Simulation summary

r2SCAN+rVV10 run on SiO2 (amorphous), reaction Si-O + HBr → Si-Br + H-O of one molecule with one Si-O bond, at the top of the reaction barrier for one typical 1.62 Å bond, first shell of attacked Si: 4 O, of departing O: 2 Si, starting angle at O 128° (remark: a learned potential made the glass) finished: distance from the attacked Si to the leaving O = 1.82 Å, distance from the attacked Si to the molecule's Br = 2.67 Å, distance from the molecule's Br to the transferred H = 1.91 Å, distance from the leaving O to the transferred H = 1.03 Å